Task: estimate the DFT (PBEsol) result for Ba$_{7}$PbCl$_{16}$ (Fm$\bar{3}$m, No. 225).
Answer: volume 30.9 Å³ per atom

Q: What does r2SCAN+rVV10 give for ZnC$_{8}$N$_{6}$ (Pmna, No. 53)?
A: The volume is 13.6 Å³ per atom.

Q: What does HSE06 hybrid DFT give for SbF3 (Ama2)?
A: The calculated least direct gap is 6.34 eV.

Q: What does r2SCAN meta-GGA give for La$_{2}$MgSnO$_{6}$ (R$\bar{3}$, No. 148)?
A: The hole mass in the heaviest direction is 2.66 mₑ, the holes' distance to the next band at their edge is 0.28 eV, the electrons' least distance to the next band, among the states near their edge is 0.00 eV, the holes' least distance to the next band, among the states near their edge is 0.08 eV, the distance from the electrons' edge to the other spin's is 0.00 eV and the distance from the holes' edge to the other spin's is 0.00 eV.